DFT results

La-doped layered hexagonal AlN (8.33% of cation sites, layers held flat) (on a wurtzite-phase (0001) template at -3% epitaxial strain, single quasirandom Al44La4N48 supercell) was studied in r2SCAN+rVV10, where its effective coordination number of Al equals 3.4, its mean bond length of Al equals 1.813 Å, its effective coordination number of La equals 3.1, its mean bond length of La equals 2.236 Å, its effective coordination number of N equals 3.2 and its mean bond length of N equals 1.815 Å.
Within r2SCAN+rVV10, charge-compensated Al-doped tetragonal HfO2 (P42/nmc) with Al on 6.25% of cation sites and vacancies on 1.56% of O sites (εxx = εyy = -1% referred to the polar phase's (111) plane, this phase's own lowest-energy orientation, one SQS realization, Hf30Al2O63) (remark: the tetragonal cell is distorted, and is tetragonal only on average) is found to have an effective coordination number of Al of 4.0, a mean bond length of Al of 1.792 Å, an effective coordination number of Hf of 6.5, a mean bond length of Hf of 2.123 Å, an effective coordination number of O of 3.2 and a mean bond length of O of 2.096 Å.
Pca2_1 Hf0.5Zr0.5O2:(Al,Y) with 3.12% Al and 3.12% Y on the cation sublattice and 1.56% charge-compensating V_O on the O sublattice (zero external stress, random alloy modelled by one Hf15Zr15AlYO63 SQS) was studied in r2SCAN+rVV10, where its effective coordination number of Al equals 4.9, its mean bond length of Al equals 1.882 Å, its effective coordination number of Hf equals 6.7, its mean bond length of Hf equals 2.126 Å, its effective coordination number of Zr equals 6.5 and its mean bond length of Zr equals 2.140 Å.
Ga-doped layered hexagonal Al0.67Sc0.33N (16.7% of cation sites, layers held flat) (on a wurtzite-phase (0001) template at -1% epitaxial strain, single quasirandom Al24Sc16Ga8N48 supercell) was studied in r2SCAN+rVV10, where its effective coordination number of Al equals 3.3, its mean bond length of Al equals 1.825 Å, its effective coordination number of Sc equals 4.2, its mean bond length of Sc equals 2.029 Å, its effective coordination number of Ga equals 3.1 and its mean bond length of Ga equals 1.853 Å.
Within r2SCAN+rVV10, Sc-doped layered hexagonal AlN (33.3% of cation sites, layers held flat) (on a wurtzite-phase (0001) template at +3% epitaxial strain, single quasirandom Al32Sc16N48 supercell) is found to have an effective coordination number of Al of 4.2, a mean bond length of Al of 1.937 Å, an effective coordination number of Sc of 4.7, a mean bond length of Sc of 2.086 Å, an effective coordination number of N of 4.3 and a mean bond length of N of 1.979 Å.
rocksalt-structured AlN with substitutional Sc at a cation fraction of 27.1% (zero external stress, random alloy modelled by one Al35Sc13N48 SQS) was studied in r2SCAN+rVV10, where its effective coordination number of Al equals 5.9, its mean bond length of Al equals 2.059 Å, its effective coordination number of Sc equals 5.9, its mean bond length of Sc equals 2.153 Å, its effective coordination number of N equals 5.8 and its mean bond length of N equals 2.080 Å.
Within r2SCAN+rVV10, wurtzite AlN co-doped with Zn (16.7% of cation sites) and Zr (16.7% of cation sites) ((0001)-oriented film at -3% biaxial strain, single Al32Zn8Zr8N48 special quasirandom structure) is found to have an effective coordination number of Al of 4.0, a mean bond length of Al of 1.876 Å, an effective coordination number of Zn of 3.9, a mean bond length of Zn of 2.010 Å, an effective coordination number of Zr of 3.9 and a mean bond length of Zr of 2.042 Å.
Sc-doped layered hexagonal AlN (25% of cation sites, layers held flat) (on a wurtzite-phase (0001) template at +1% epitaxial strain, single quasirandom Al36Sc12N48 supercell) was studied in r2SCAN+rVV10, where its effective coordination number of Al equals 3.8, its mean bond length of Al equals 1.876 Å, its effective coordination number of Sc equals 4.5, its mean bond length of Sc equals 2.052 Å, its effective coordination number of N equals 3.8 and its mean bond length of N equals 1.911 Å.